Computed values

## SnTi2Al2Si2O13 [P312], (11-20) face
DFT (r2SCAN) results
surface energy: 1.3 J m-2

## Ga8Fe17MnTa6 [I4mm], (112) face
DFT (r2SCAN) results
surface energy: 2.2 J m-2

## nitrosonium tetrafluoroborate ((NO)(BF4)) [P2_12_12_1], (203) face
r2SCAN+rVV10 results
surface energy: 0.3 J m-2

## CuLaTeSe [P2_1/c], (110) face
r2SCAN+rVV10 results
surface energy: 0.7 J m-2

## MgAs2 [I4122], (100) surface
r2SCAN+rVV10 results
surface energy: 0.8 J m-2

## Al3Ca [R-3m], (01-15) face
DFT (r2SCAN) results
surface energy: 0.9 J m-2

## K2CdGeSe4 [Pca21], (010) surface
r2SCAN+rVV10 results
surface energy: 0.4 J m-2

## HfCu [P4/nmm], (101) surface
r2SCAN+D4 results
surface energy: 2.3 J m-2

## K4GeTe4 [P-43n], (210) surface
r2SCAN+rVV10 results
surface energy: 0.3 J m-2

## dicalcium nitride (Ca2N) [R-3m], (0001) face
DFT (r2SCAN) results
surface energy: 0.5 J m-2

## BaMgBi2 [I4/mmm], (102) surface
r2SCAN+rVV10 results
surface energy: 0.7 J m-2

## SnTi4C3 [P6_3/mmc], (10-10) face
DFT (PBEsol) results
surface energy: 2.1 J m-2